Simulation summary

Task: estimate the OFR2 result for Ru2CoAl3 (P4/mmm).
Answer: average DOS within approximately ±0.2 eV of the Fermi level 0.655 states/eV per atom